{"formula": "GaMoTi2", "sg": "P4/mmm", "xc": "PBEsol", "Debye temperature ΘD from the average sound velocity [K]": 397.6}
{"formula": "ZrSiC2", "sg": "P63mc", "xc": "vdW-DF2", "Debye temperature ΘD from the average sound velocity [K]": 464.2}
{"formula": "NiGe2", "sg": "Fm-3m", "xc": "PBEsol", "Debye temperature ΘD from the average sound velocity [K]": 294.2}
{"formula": "LiZn2GaS4", "sg": "I-42m", "xc": "optB88-vdW", "Debye temperature ΘD from the average sound velocity [K]": 349.4}
{"formula": "AlLa2Si", "sg": "Pmc21", "xc": "PBEsol", "Debye temperature ΘD from the average sound velocity [K]": 269.4}
{"formula": "Mo2Hf2C3N", "sg": "Pmmm", "xc": "PBEsol", "Debye temperature ΘD from the average sound velocity [K]": 564.7}
{"formula": "YLiS2", "sg": "P-3m1", "xc": "SOGGA", "Debye temperature ΘD from the average sound velocity [K]": 367.6}
{"formula": "CdAlAsO", "sg": "Pca21", "xc": "PBEsol0", "Debye temperature ΘD from the average sound velocity [K]": 298.2}
{"formula": "Al4BAs3Sb2", "sg": "Cm", "xc": "PET-OMat-S (machine-learned potential)", "Debye temperature ΘD from the average sound velocity [K]": 357.4}
{"formula": "AlHfC2", "sg": "P4/mmm", "xc": "LDA", "Debye temperature ΘD from the average sound velocity [K]": 552.6}
{"formula": "LuCaS2", "sg": "P4/mmm", "xc": "PBEsol", "Debye temperature ΘD from the average sound velocity [K]": 380.5}
{"formula": "Zn6Te5Se", "sg": "Cm", "xc": "PET-MAD-S 1.6 (machine-learned potential)", "Debye temperature ΘD from the average sound velocity [K]": 229.9}
{"formula": "ordered Hg0.25Zn0.75Se0.25S0.75", "sg": "Pmm2", "xc": "PET-OMat-S (machine-learned potential)", "Debye temperature ΘD from the average sound velocity [K]": 268.1}
{"formula": "Cd2PAt", "sg": "I-42d", "xc": "PBEsol", "Debye temperature ΘD from the average sound velocity [K]": 142.9}
{"formula": "TiIn2MgO6", "sg": "R3", "xc": "PBEsol", "Debye temperature ΘD from the average sound velocity [K]": 516.1}
{"formula": "ScZn2SbS6", "sg": "R3", "xc": "PBEsol", "Debye temperature ΘD from the average sound velocity [K]": 309.8}
{"formula": "IrPtCuGa", "sg": "F-43m", "xc": "PBEsol", "Debye temperature ΘD from the average sound velocity [K]": 295.0}
{"formula": "Ag2SnSe3", "sg": "Imm2", "xc": "rev-vdW-DF2", "Debye temperature ΘD from the average sound velocity [K]": 148.1}
{"formula": "kesterite ZnAg2SiSe4", "xc": "PBEsol", "Debye temperature ΘD from the average sound velocity [K]": 208.3}
{"formula": "ordered CdSiP0.5Sb1.5", "sg": "C2", "xc": "MACE-MPA-0 (machine-learned potential)", "Debye temperature ΘD from the average sound velocity [K]": 192.3}
{"formula": "Na2LiTlI4", "sg": "Cmmm", "xc": "LDA", "Debye temperature ΘD from the average sound velocity [K]": 149.3}
{"formula": "CsLiZrBr4Cl2", "sg": "C2", "xc": "PBEsol", "Debye temperature ΘD from the average sound velocity [K]": 119.2}
{"formula": "In3Ti", "sg": "I4/mmm", "xc": "HSE06", "Debye temperature ΘD from the average sound velocity [K]": 292.7}
{"formula": "MgNb2O6", "sg": "C2/m", "xc": "HSE06", "Debye temperature ΘD from the average sound velocity [K]": 461.1}